Simulation summary

| Formula | Space group | System | Functional | Computed band gap [eV] |
|---|---|---|---|---|
| tetragonal LaNiSb2 | P4/nmm | (110) plane strained biaxially by +1%, remaining dimensions unchanged | HSE | 0.00 |
| ScInAl2N4 | C2/m | at 4 GPa | GGA-PBEsol | 1.91 |